## Ti2MoAl (space group No. 225)
PBE results
remark: doubtful: it includes the strain energy of another functional's geometry
ΔH_f: -0.31 eV per atom